First-principles data

## Ni7MnO8 (Fm-3m)
r2SCAN+U results
modulus of rigidity: 102 GPa
Young's modulus E: 262 GPa

## Nb<sub>10</sub>Co<sub>2</sub>Pt<sub>3</sub> (No. 58)
r2SCAN results
modulus of rigidity: 98 GPa
Young's modulus E: 255 GPa

## pyrite-type CdS2 (Pa-3)
r2SCAN results
modulus of rigidity: 26 GPa
Young's modulus E: 70 GPa

## CuCo2O3(OH) (P21/m)
r2SCAN+U results
modulus of rigidity: 71 GPa
Young's modulus E: 186 GPa

## Ra<sub>7</sub>Ba<sub>25</sub>O<sub>32</sub> (No. 166)
r2SCAN results
modulus of rigidity: 36 GPa
Young's modulus E: 93 GPa

## ZrTc4Ge2 (P42/mnm)
PBEsol results
modulus of rigidity: 79 GPa
Young's modulus E: 212 GPa

## Li<sub>2</sub>Ni<sub>5</sub>O<sub>6</sub> (No. 166)
r2SCAN+U+rVV10 results
modulus of rigidity: 89 GPa
Young's modulus E: 222 GPa

## YFeB<sub>2</sub> (No. 62)
r2SCAN results
modulus of rigidity: 113 GPa
Young's modulus E: 265 GPa

## Ta<sub>8</sub>CuAu<sub>3</sub> (No. 47)
r2SCAN results
modulus of rigidity: 64 GPa
Young's modulus E: 174 GPa

## La<sub>47</sub>RuAl<sub>16</sub> (No. 139)
PBEsol results
modulus of rigidity: 23 GPa
Young's modulus E: 59 GPa

## Ca3MgTe4 (Cmmm)
r2SCAN results
modulus of rigidity: 27 GPa
Young's modulus E: 66 GPa

## LaB<sub>2</sub>C (No. 166)
r2SCAN results
modulus of rigidity: 103 GPa
Young's modulus E: 249 GPa

## Re4TcC3 (Cmcm)
r2SCAN results
modulus of rigidity: 222 GPa
Young's modulus E: 563 GPa

## Ba<sub>3</sub>Nb<sub>4</sub>O<sub>12</sub> (No. 229)
r2SCAN results
modulus of rigidity: 115 GPa
Young's modulus E: 287 GPa

## CdZnHf4N3 (P3m1)
r2SCAN results
modulus of rigidity: 82 GPa
Young's modulus E: 211 GPa

## KAu<sub>6</sub>Sb<sub>2</sub> (No. 123)
r2SCAN results
modulus of rigidity: 9 GPa
Young's modulus E: 25 GPa

## Ca3MgZrO6 (R-3c)
r2SCAN results
modulus of rigidity: 46 GPa
Young's modulus E: 119 GPa

## Be<sub>2</sub>SiC<sub>2</sub> (No. 137)
r2SCAN results
modulus of rigidity: 203 GPa
Young's modulus E: 453 GPa

## YCo<sub>3</sub>B<sub>2</sub> (No. 191)
r2SCAN results
modulus of rigidity: 139 GPa
Young's modulus E: 341 GPa

## W<sub>2</sub>NiPt<sub>3</sub> (No. 11)
r2SCAN results
modulus of rigidity: 132 GPa
Young's modulus E: 345 GPa

## NbGeSb (No. 139)
r2SCAN results
modulus of rigidity: 70 GPa
Young's modulus E: 178 GPa

## ordered Ta<sub>0.5</sub>Nb<sub>0.5</sub>N (No. 44)
r2SCAN results
modulus of rigidity: 245 GPa
Young's modulus E: 594 GPa

## LiBi<sub>4</sub>S<sub>7</sub> (No. 1)
r2SCAN+rVV10 results
modulus of rigidity: 15 GPa
Young's modulus E: 39 GPa

## Cu<sub>3</sub>Mg<sub>2</sub>VO<sub>6</sub> (No. 12)
r2SCAN+rVV10 results
modulus of rigidity: 57 GPa
Young's modulus E: 151 GPa

## GaTiO<sub>3</sub>F (No. 84)
r2SCAN results
modulus of rigidity: 80 GPa
Young's modulus E: 207 GPa

## FeSi-type osmium monosilicide (No. 198)
r2SCAN results
modulus of rigidity: 88 GPa
Young's modulus E: 233 GPa

## BeReON<sub>2</sub>H (No. 6)
r2SCAN+rVV10 results
modulus of rigidity: 96 GPa
Young's modulus E: 246 GPa

## GdSn<sub>2</sub>TaV<sub>8</sub>O<sub>28</sub> (No. 14)
r2SCAN results
modulus of rigidity: 28 GPa
Young's modulus E: 67 GPa

## Ni<sub>3</sub>PdPt<sub>6</sub>B (No. 63)
r2SCAN results
modulus of rigidity: 58 GPa
Young's modulus E: 159 GPa

## Nb2PdSe6 (Cmc21)
r2SCAN+rVV10 results
modulus of rigidity: 17 GPa
Young's modulus E: 44 GPa

## In8W7Se15S7 (P-3)
r2SCAN results
modulus of rigidity: 16 GPa
Young's modulus E: 39 GPa

## Ba<sub>3</sub>Ru<sub>2</sub>O<sub>9</sub> (No. 63)
r2SCAN results
modulus of rigidity: 18 GPa
Young's modulus E: 49 GPa